{"formula": "W-Pt-Au compound WPtAu", "sg": "No. 129", "xc": "DFT-PBEsol", "density of states within about 0.4 eV of the Fermi level [states/eV per atom]": 0.428}